{"formula": "isolated Mn adatom on Pd(100)", "xc": "PBEsol", "nearest-neighbor Pd distance at the lowest-energy site [angstrom]": 2.47, "adatom height at the lowest-energy site, relative to the outermost atom of the clean surface [angstrom]": 1.51, "Bader charge at the lowest-energy site [e]": 0.71, "magnitude of the adatom's Hirshfeld magnetic moment (spin only) at the lowest-energy site [μB]": 4.28}